Calculated properties

Mg₉Be [#59] by HSE06 → computed energy gap 0.0 eV